DFT results

formula & system & functional & remark & ionisation energy change ΔIE from the bare film (bulk band-edge reference, two-face average) [eV] \\
\hline
freestanding (112)-oriented tetragonal ZrO$_{2}$ (P42/nmc) thin film with a thickness of 8 cation layers & indexed with a = 3.6 Å, b = 3.6 Å, c = 5.2 Å, coverage of 1 NH$_{3}$ per 37 Å² on each surface & r2SCAN+rVV10 & not checked against measurements; the bare film is only metastable; it may have no barrier to the lower form; sensitive to the arrangement of H; only metastable & 0.25 \\
Pca2_1 HfO$_{2}$ (011) slab in vacuum (8 cation layers) & polar axis [001], (1×2) surface cell of 74 Å² with 1 × (F⁻ adsorbed on the P+ surface, F substituted for O on the P− surface) & one-shot HSE06 on r2SCAN+rVV10 orbitals and geometries & not checked against measurements; the bare film is only metastable & 1.12 \\